Simulation summary

InGa3O6 [R-3] by r2SCAN+D3(BJ)-ATM => atomic volume 10.3 Å3/atom
Pt1 Y2 Zn1 [P4/mmm] by r2SCAN => enthalpy of formation -0.87 eV/atom
Ba1 Ca1 O6 Ti1 Zr1 [F-43m], on the lattice of SrCaTiZrO6 by PBE (remark: doubtful) => hole effective mass mh* harmonically averaged over directions 1.234 m₀
BaCaSn2O6 [P4/mmm], -1.6% biaxial strain in the (001) plane by LDA (remark: doubtful) => strain-induced change in total energy 8.755 meV/atom